Computed values

When the gas-phase DI channel e⁻ + SiOFBr → 2e⁻ + SiFBr⁺ + O is calculated with r2SCAN-D4//ωB97X-D3(BJ) (remark: not checked against measurements), the reaction threshold energy from thermochemistry at 0 K is 15.16 eV.